Computed values

Sc3RhGa3 (space group #12) by DFT-r2SCAN → ΔH_f -0.77 eV per atom